Calculated properties

compound, space group, case, theory, remark, result
a-InZnO (In:Zn = 5:1), -, "O atom (bonded to 4 In; 3.31 Å from the defect) at interstitial H (charge -1; as H on metal; nearest metals Zn at 1.8 Å, In at 2.0 Å, In at 3.3 Å, In at 3.3 Å and In at 3.4 Å)", LAK on r²SCAN geometries, such values missed their lab check; a learned potential made the glass; usually not the lowest form at this charge, ¹⁷O quadrupole coupling C_Q (eQV_zz/h) -1.82 MHz
gaseous ZnMe(OSiMe3), -, name: methyl(trimethylsiloxo)zinc, binary-encounter-Bethe (BEB) theory on G0W0 levels//ωB97X-D3(BJ), this method missed its lab check, total electron ionization (EI) cross-section maximum 20.6 Å²
monoclinic ZrO2, P21/c, "Nb on Zr's site next to Sr on Zr's site, charge -2, spin 1/2, about C1 symmetry, nucleus: O with 1 Nb at 1.94 Å, 1 Zr at 1.99 Å and 1 Sr at 2.29 Å, 1.94 Å from the atom with the most spin", HSE06, -, ¹⁷O A-tensor eigenvalue of smallest magnitude -1.34 MHz; ¹⁷O A-tensor eigenvalue of intermediate magnitude 3.49 MHz; ¹⁷O principal hyperfine coupling constant (largest in magnitude) 5.36 MHz; core-polarization contribution to the ¹⁷O isotropic hyperfine coupling constant -0.99 MHz
hydrogen-terminated silicon (111) with one Si-H bond per top-layer atom, -, "etch step (*Si)2SiBr2 → the surface without it + SiBr2(g) (SiBr2 leaving; once the site has reacted with 1 HBr), 1.15 nm² surface cell", HSE06-D3(BJ)//r²SCAN+rVV10, r2SCAN+rVV10 missed its lab check on desorption, ΔEr (final state: separated products) 3.39 eV; desorption energy of the gas-phase product 0.80 eV
gas-phase protolysis TiCpCl3 + HI → TiCpCl2I + HCl, -, -, ωB97M-V//ωB97X-D3(BJ), this method missed its lab check on activation energies, enthalpy barrier at 298 K with respect to the free reactants on the singlet potential energy surface 70.6 kJ/mol
Mo(110) with no preadsorbed species, -, "band of the symmetric Mo-C stretch of C bonded to three Mo and O (one mode per cell) at the reacting site after the step CoCp(CO)2 → Co(C5H5)(CO)* + CO*, cell area 1.1 nm²", PBEsol, such values missed their lab check in r2SCAN+rVV10; the product may have lower forms, harmonic vibrational frequency 529 cm-1
NiCp(NO) adsorbed on Si-terminated NiSi2(111) precovered with 15.6 Ni per nm², -, 1.15 nm² cell, rev-vdW-DF2, -, shortest Ni_ads–Ni_surf distance 2.33 Å; shortest Ni–Si bond length between adsorbate and surface 2.66 Å; shortest C–Ni bond length between adsorbate and surface 2.09 Å; shortest H–Ni bond length between adsorbate and surface 1.80 Å; shortest N–Ni bond length between adsorbate and surface 1.82 Å; d_max(C-C) within the adsorbate 1.46 Å
CoSi2, Fm-3m, "cleavage through a sheet of O on Si sites in the (111) plane, fluorite-type structure, 2.05 O per nm² or 1 per 4 primitive cells of the plane, neutral cell, cut between atomic planes 1.53 Å apart, with Si outermost on both sides", RPBE on rescaled r²SCAN geometries, not checked against measurements; may be of another magnetic state, "E_seg per O atom (bulk → relaxed cleavage surface, negative values weaken cohesion) -1.51 eV; change in relaxed work of separation ΔW_sep/W_sep,0 relative to the pure crystal -18.3 %; relaxed work of separation W_sep (both surfaces combined) 2.15 J/m2"
OH-terminated α-cristobalite SiO2(101) with 4.9 OH nm⁻² as single silanols, -, "reaction O-Si(OEt)3* + NH2 → O-Si(OEt)2(OCHMe)* + NH3 (hydrogen abstraction by a radical; following O-H* + Si(OEt)4 → O-Si(OEt)3* + EtOH; the grafted Si is bonded to one O of the surface), 1.63 nm² supercell", RPBE//r²SCAN+rVV10, not checked against measurements, "energy of the separated products relative to the separated reactants -0.73 eV; reaction energy ΔE from non-interacting reactants to adsorbed products, desorption not included -0.76 eV; desorption energy of the gas-phase product 0.03 eV"
N2O(ads) → NO(ads) + N(ads) on Me-amd-precovered (2.5 nm⁻²) Rh(111), -, "1.57 nm² cell, Me-amd: N,N'-dimethylacetamidinate", RPBE//rev-vdW-DF2, "the reactant is unbound in this method, so this means little", Ea from the adsorbed reactant 0.35 eV
platinum dialuminide, Fm-3m, "fluorite, sheared on the (111) plane in the [11-2] direction, all other stresses relaxed to zero", r²SCAN, -, minimum eigenvalue of the acoustic tensor at 14% shear strain 4.0 GPa
monoclinic HfO2(-111) with hydroxyl coverages of 2.3 OH/nm² (terminal) and 2.3 OH/nm² (bridging), -, "reaction O-SiH2(NEt2)* + H2O → O-SiH2(OH)* + HNEt2 (co-reactant's ligand exchange; following O-H* + SiH2(NEt2)2 → O-SiH2(NEt2)* + HNEt2; the grafted Si is bonded to one O of the surface), 1.31 nm² surface cell", r²SCAN+rVV10, -, new Si-O bond length in the product 1.70 Å
titanium, P6_3/mmc, "isolated [10-10] nanowire with a diameter of 0.78 nm, made, 14 atoms/cell", PBEsol on rescaled r²SCAN geometries, this method missed its lab check on elements' work functions; partly reconstructed from the ideal cut, WF 3.68 eV
aqueous cleavage of the B-O bond of BF2-OSi(OH)3 (a cluster model of borosilicate glass) by HF with H3PO4, -, "3 additional explicit water molecules, 1 M preassociated etchant, associative pathway", ωB97M-V/SMD//B3LYP-D4, "this method missed its lab check; no saddle was found, so a constrained structure stands in for it", free energy of the third transition state (B-O bond breaking) with respect to the isolated reactants at 25 °C 39.2 kJ/mol
amorphous In-Ga-Zn-O (In:Ga:Zn = 5:1:6), -, "H atom (neighbours Zn at 1.60 Å (which has 3 O), In at 1.96 Å (4 O); nearest O at 2.53 and 2.81 Å) at an O vacancy holding one H (charge -1; as H on metal; the missing O was bonded to 3 In and 1 Zn; nearest metals Zn at 1.7 Å, In at 1.9 Å, In at 2.7 Å, Zn at 3.1 Å and In at 3.2 Å)", r²SCAN, "such values missed their lab check, which had only other elements; a learned potential made the glass; metals trap two of the electrons, and in HSE06 such forms are almost never as stable as charge +1", C_Q (e²qQ/h) of ²H 0.081 MHz; quadrupolar asymmetry 0.07
surface reaction Si3H8(ads) → SiH3SiH2SiH2(ads) + H(ads) on Co/Si-terminated CoSi(100) initially covered with 8.5 Cl adatoms per nm², -, surface cell area 1.17 nm², rev-vdW-DF2, "this method missed its lab check on clean surfaces' barriers; the surface itself rearranges; the layer rearranges into a higher form than its reference, and a lower one may exist", "Ea of the reverse step, with the products adsorbed apart as the reference 0.33 eV; transition-state energy relative to the gas-phase reactant 0.54 eV"
a-InGaO (In:Ga = 1:5), -, "Ga atom (bonded to 4 O; 2.90 Å from the defect) at an O vacancy (charge +2; the missing O was bonded to 1 In and 2 Ga; nearest metals Ga at 2.2 Å, In at 2.3 Å, Ga at 2.7 Å, Ga at 2.9 Å and Ga at 3.3 Å)", r²SCAN, "not checked against measurements; a learned potential made the glass; without the cell's charged background, about 0.2 eV higher per unit of positive charge; with the core hole its sign may differ", initial-state chemical shift of the Ga 1s binding energy from its mean in the defect-free film 0.05 eV; initial-state Ga 1s core-level shift (CLS) from the same atom's binding energy in the pristine structure 0.27 eV
bare Cu2O(111), -, "reaction CuCl(NH3)* + H* (on O) → Cu vacancy holding 1 H + CuCl(NH3)(g) at a top Cu atom (originally bonded to 1 O), 1.24 nm² cell", RPBE//r²SCAN+rVV10, not checked against measurements; a state may be metastable; its electronic state is in doubt, desorption energy of the volatile etch product 1.31 eV
Y_1 on W(100), -, -, transition-state theory on RPBE with r²SCAN+rVV10's prefactor, the same calculation in r2SCAN+rVV10 missed its lab check on barriers, k_hop per path along the easiest direction (T = 25 °C) 3.8 s⁻¹; k_hop per path along the easiest direction (T = 100 °C) 930 s⁻¹; k_hop per path along the easiest direction (T = 250 °C) 500000 s⁻¹; k_hop per path along the easiest direction (T = 400 °C) 1.6e+07 s⁻¹
rutile germanium oxide, -, "ruthenium substituting for germanium, charge +1, spin 3/2, about D2h symmetry, nucleus: O with 2 Ge at 1.89 Å and 1 Ru at 1.94 Å, 1.94 Å from the atom with the most spin, mean of 2 alike", r²SCAN on HSE06 geometries, in a test radical the isotropic part was over 25% off the all-electron value, Fermi contact hyperfine coupling a_iso of ¹⁷O -3.42 MHz; electron–nuclear dipolar coupling constant T for ¹⁷O (A∥ = A_iso + 2T) -4.13 MHz
Ru(0001) with no preadsorbed species, -, "band of the bend of CH bonded to two C and N (mixed with the rock of CH3 bonded to C; the lower in wavenumber of 2 such; 2 modes per cell) at the reacting site after the step SiH3(NiPr2) → SiH3* + NiPr2*, cell area 1.0 nm²", rev-vdW-DF2, such values missed their lab check in r2SCAN+rVV10; the product may have lower forms, ω_harm (intensity-weighted mean) 1214 cm-1
tantalum(IV) carbide, Fm-3m, "freestanding 1.16-nm-thick (111)-oriented thin film, 9-atomic-layer slab, Ta termination on both surfaces, 300 K, current ∥ [1-21]", PBEsol + non-self-consistent spin-orbit coupling on rescaled r²SCAN geometries, not checked against measurements, width-normalized ballistic conductance 5.82 G₀/nm; ballistic conductance per unit cross-sectional area 0.391 ×10¹⁵ S/m²; ballistic conductance per unit area relative to bulk 0.351; fraction of bulk conductivity at the same constant scattering time 0.143
CF2C(O)CHC(CF)O on Al/Cu-terminated η2-CuAl(001) (axis setting b < c < a), -, -, rev-vdW-DF2, -, net adsorbate charge (Bader partitioning of the electron density) -3.40 e; change in work function due to adsorption of one adsorbate per 1.48 nm² 0.59 eV; top harmonic vibrational frequency of the adsorbed species 3070 cm-1
gaseous Ir(NH2NH)Cl2, -, -, ωB97M-V//ωB97X-D3(BJ), -, spin multiplicity of the ground state 1